First-principles data

| Compound | Symmetry | System | Method | Remark | Result |
|---|---|---|---|---|---|
| InGa4AlN6(010) | Cm | 4.9 Å slab | DFT-LDA | doubtful: it includes the strain energy of another functional's geometry | surface energy γ 2.11 J/m2 |
| Cs2AgYCl6 | I4/mmm | Se substituting for Cl (SeCl), 1-in-18 replacement | GGA-PBEsol | - | cell length a 7.450 Å; unit cell dimension c 10.71 Å; avg. dopant–NN distance (2 neighbors) 2.639 Å; relative change in mean atomic volume 0.800 % |
| Sr2ZrTiO6 | P4/mmm | - | GGA-PBE | doubtful: it includes the strain energy of another functional's geometry | enthalpy of formation -3.17 eV per atom |
| Zn2NCl | P3m1 | sheet, 4 layers | PET-OMAD-S+D3(BJ) (machine-learned potential) | - | energy of cleavage 0.50 J/m2 |
| PdTeSe(11-20) | P3m1 | 5.9 Å slab | rev-vdW-DF2 | - | WF 5.19 eV |
| ordered YTa0.5Nb0.5O4 | C2 | N substituting for O (NO) (site 2 of 4), 12.5% N doping | mBJ | - | net magnetic moment of the simulation cell (spin only) 1 Bohr magnetons; largest on-site spin moment 0.572 Bohr magnetons |
| Ga24SbTe17Se6 | P31m | - | r2SCAN+D3(BJ) | - | calculated largest gap near EF 0.453 eV; calculated energy of the lowest unoccupied state relative to the highest occupied state 0.000 eV |
| ordered Sn0.25Ge0.5Si0.25O2 | C2 | - | GGA-PBE | doubtful: it includes the strain energy of another functional's geometry | enthalpy of formation -1.76 eV per atom |